First-principles data

## a free-standing (101) film of 8 cation layers cut from polar orthorhombic (Pca21) ZrO2, polar axis c, with 1 × (O replaced by 2 Cl) on each face per 37 Å² cell, faces named by its polarization as cut
r2SCAN+rVV10 results
remark: not checked against measurements; the film left that phase as it relaxed, and what it became depends on the search
mean bond length in cation plane 7 from the P+ surface: 2.139 Å
mean bond length in cation plane 8 from the P+ surface: 2.173 Å

## the aqueous oxidation of the Si-H bond of Si(SiH3)(NH2)(OH)-H (a cluster model of silicon with nitrogen) by H2O2, 3 further explicit waters, etchant at 1 mol/L, multistep oxidation
LC-ωPBE-D3(BJ)/SMD//B3LYP-D4 results
remark: this method missed its lab check
product-complex free energy at 25 °C, referenced to the free reactants: -427.8 kJ/mol

## adsorbate-free Mo(110) surface, ordered monolayer of the carboxylic acid C7H6O2 (R-COOH → RCOO* + ½ H2, R = phenyl), Γ = 3.58 molecules nm⁻², 1/cell
r2SCAN+rVV10 on rev-vdW-DF2 geometries results
remark: this kind of calculation missed its lab check; such changes were mostly too negative; a carboxylate has bent over, and binds through its carbon too
change in work function after coating (Δφ): -0.85 eV

## vapor-phase elimination of atomic O from SeO2F2 to give SeOF2
CCSD(T)//ωB97X-D3(BJ) results
remark: not checked against measurements
dissociation energy at 0 K: 2.23 eV

## gaseous COBr2⁻, doublet, anion of: carbonyl bromide
ωB97X-D3(BJ) results
net Hirshfeld charge on the C atom: 0.05 e
net Hirshfeld charge on the O atom: -0.20 e
per-atom Br Hirshfeld charge: -0.43 e
Hirshfeld atomic spin population of carbon: 0.27
Hirshfeld atomic spin population of oxygen: -0.04
integrated spin density on each Br atom (Hirshfeld partitioning): 0.38

## monoclinic HfO2 (space group P21/c, monoclinic), Co_i, charge 0, spin 1/2, about C1 symmetry, nucleus: Co with 4 O at 1.92 to 2.16 Å and 5 Hf at 2.60 to 2.75 Å, part of the defect and with the most spin
HSE results
site spin magnetisation (Voronoi-cell integration): 1.441 electrons
s-projected spin magnetization within the atom's PAW sphere: -0.013 electrons
spin-up minus spin-down p occupation in the atom's PAW sphere: -0.024 electrons
integrated d spin density inside the atomic PAW sphere: 1.501 electrons

## c-Si, H_i-Se_Si associate, charge +1, atom: Si with 3 Si at 2.34 to 2.36 Å and 1 Se at 2.44 Å, 2.4 Å from the defect
HSE06 ΔSCF on r2SCAN geometries results
remark: such values missed their lab check; one k-point can split like atoms by about 0.3 eV; the frozen core may make Si's shifts 10 to 20% too large
Si 2p BE shift vs. pristine crystal: 1.16 eV

## sapphire (Al2O3), F_O-F_O associate, defect charge of 0
r²SCAN results
remark: such values missed their lab check, which had only other elements
initial-state EB(defective) − EB(pristine) for Al 2p, averaged over 2 atoms 1.6 Å from the defect center: -0.93 eV
initial-state EB(defective) − EB(pristine) for Al 2p, averaged over 2 atoms 2.3 Å from the defect center: 0.39 eV
initial-state EB(defective) − EB(pristine) for Al 2p, averaged over 2 atoms 3.2 Å from the defect center: 0.08 eV
initial-state Al 2p core-level binding energy shift relative to the pristine crystal for an atom 3.7 Å from the defect center: -0.18 eV

## the gas-phase dissociation GaH2(OSiMe3)⁻ → GaH2 + OSiMe3⁻
ωB97M-V//ωB97X-D3(BJ) results
remark: not checked against measurements
ΔE of dissociation at 0 K: 2.24 eV

## free-standing wurtzite (P6_3mc) ZnO(11-20) slab with 6 cation layers, without adsorbed species
r2SCAN+rVV10 results
remark: not checked against measurements
specific surface energy (mean of both faces): 1.35 J/m^2
formation energy E_f with respect to bulk wurtzite (P63mc): 408.0 meV per cation
abs(E_vac(top face) − E_vac(bottom face)): 0.01 eV

## O-terminated TiN(111) (1 ML of O on the sites of the next N layer, with H on one third of the O atoms), F atom (bonded to Ti of the surface; accepting an H bond from O) of reacted ClF3 (split into Cl (on Ti), 2 × F (on Ti) and HF (with H from the slab, with no bond to the surface)), 1.08 nm⁻² coverage
r2SCAN ΔSCF on r2SCAN+rVV10 geometries results
remark: not checked against measurements; an idealized termination; other products may be lower
shift in fluorine 1s binding energy, referred to the vacuum level by adding the adsorbate-free surface's work function, from the average for nonequivalent Cl-bonded F atoms in ClF3 vapor: -5.15 eV
initial-state part of the F 1s shift (relative to F bonded to Cl in gaseous ClF3, the mean over its unlike such atoms, after adding the adsorbate-free surface's work function): -2.81 eV
final-state (screening) part of the F 1s shift (relative to F bonded to Cl in gaseous ClF3, the mean over its unlike such atoms, after adding the adsorbate-free surface's work function): -2.34 eV

## α-quartz SiO2 (space group P3221), C on Si's site next to F on O's site, charge 0, spin 1/2, about C1 symmetry, nucleus: C with 3 O at 1.34 to 1.37 Å, part of the defect and with the most spin
DD-PBE0 on HSE06 geometries results
isotropic HFCC for ¹³C: 485 MHz
dipolar ¹³C hyperfine coupling constant T (A∥ = a_iso + 2T): 72.9 MHz
site spin magnetisation (Voronoi-cell integration): 0.688 electrons

## fourth intermediate in the aqueous cleavage of the Si-O bond of SiF3-OSi(OH)3 (a cluster model of SiO2) by HO2⁻ (keeping its O-O bond), 3 further explicit waters, etchant at 1 mol/L, associative path; at this point: adduct
B3LYP-D4/C-PCM results
distance between the central Si and the leaving O: 1.825 Å

## AlRh (space group Pm-3m, cubic), random substitution of aluminum by rhodium, 6.1 defects per 100 lattice sites, i.e. 12% of the Al sublattice, static lattice, directionally averaged
r2SCAN + Kubo-Greenwood on PBEsol geometries results
remark: not checked against measurements
residual resistivity ρ0: 175 micro-ohm cm
ratio of residual resistivity ρ0 to defect content: 29 μΩ cm per % of sites

## 3C-SiC (space group F-43m, cubic), Se_C, lowest-energy structure taken separately for each charge
HSE results
remark: not checked against measurements
relaxation volume (charge state +2, electron reservoir at the VBM): 13.2 Å^3
relaxation volume at charge +2, Fermi level at the bottom of the conduction band: 12.4 Å^3
strain derivative of the defect formation energy, dE_f/dε, for biaxial tension in the (001) plane, q = +2, EF at the VBM: -254 meV/%
rate of change of formation energy with axial tensile strain, stress applied along [110] only, charge +2, electron chemical potential at the valence band maximum: -134 meV/%

## CF4/(2×2)-O/Ir(111) with a quarter monolayer of fcc-site O, adsorbed without dissociation, 0.98/nm²
rev-vdW-DF2 results
remark: not checked against measurements
adsorption energy (negative if bound): -0.19 eV

## a 2-atom Bi cluster on monolayer WSe2, lowest form found, unreacted with the surface
GGA-PBEsol results
remark: the same calculation in r2SCAN+rVV10 missed its lab check
energy gain per atom on clustering of isolated adatoms (positive if clustering is favorable): 1.38 eV
detachment energy of one atom to an isolated adatom: 2.76 eV
binding energy per atom relative to free atoms (positive = bound): 1.64 eV

## H-passivated Ge(100)-2×1 surface made up of H–Ge–Ge–H dimers, band of the rock of CH3 bonded to Si (mixed with the antisymmetric Si-C stretch of CH3 bonded to Si; the 2nd highest in wavenumber of 3 such; 2 modes per cell) at the reacting site after the step Ge-H* + SiMe3(NMe2) → Ge-SiMe3* + HNMe2, supercell cross-section 1.3 nm²
GGA-PBEsol results
remark: the product may have lower forms
harmonic band position averaged over modes with intensities as weights: 725 1/cm

## low-density amorphous InGaZnO4 (4.75 g/cm³), In atom (neighbours O at 2.04, 2.09, 2.13, 2.19 and 2.22 Å; nearest metal Ga at 2.95 Å; 4.76 Å from the defect) at an O vacancy (charge +1; the missing O was bonded to 3 In; nearest metals In at 2.2 Å, In at 2.3 Å, In at 3.0 Å, Zn at 3.2 Å and In at 3.7 Å)
HSE06 on r2SCAN geometries results
remark: a learned potential made the glass; this form is never the stable one in HSE06
s-projected atomic spin population (PAW sphere): 0.007 electrons
on-site p spin magnetisation within the PAW radius: 0.002 electrons
on-site d spin population (PAW sphere): 0.000 electrons

## the gas-phase dissociation CH3CHF⁻ → C2H3F + H⁻, parent molecule: 1-fluoroethyl radical
ωB97M-V//ωB97X-D3(BJ) results
remark: not checked against measurements
ΔE of dissociation at 0 K: 0.86 eV

## fragmentation of surface-bound SiH3SiH into surface-bound SiH3 and SiH on the silicon-terminated (10-11) face of MoSi2 in its hexagonal form
harmonic transition-state theory on rev-vdW-DF2 results
remark: this method missed its lab check on barriers; an earlier saddle may be higher
log10(k_rev/s⁻¹) at 300 °C, per site at unit coverages: 3.7

## CF adsorbed on the hydrogen-terminated Si0.5Ge0.5(100) surface with a (2×1) dimer reconstruction and a single H on each dimer atom, coverage 0.82 per nm², reacted: CHF (with H from the surface, on Ge and Si)
HSE06-D3//r2SCAN+rVV10 results
remark: not checked against measurements; one random arrangement of the alloy
energy of reactive adsorption from the gas phase, negative for exothermic adsorption: -3.88 eV

## HfZrO4 (space group Pc), W on Hf's site, net spin 3 μB at charge -1 and 2 μB at charge -2
DD-r2SCAN results
remark: one charge is never the lowest (negative U); the host also self-traps holes; such values missed their lab check
Eem for hole capture at q = -2 (vertical, if radiative): 4.26 eV

## reaction Ir(EtCp)(cod)(g) + SiCl4(g) + 9/2 H2(g) → IrSi(s) + cyclo[C(CHCH3)CHCHCHCH](g) + 2 C2H4(g) + C2H2(g) + 2 CH4(g) + 4 HCl(g), cod: 1,5-cyclooctadiene
ωB97M-V with measured sublimation enthalpies and rev-vdW-DF2's formation energy of the solid results
remark: this method missed its lab check
enthalpy of reaction at 298 K: 3.98 eV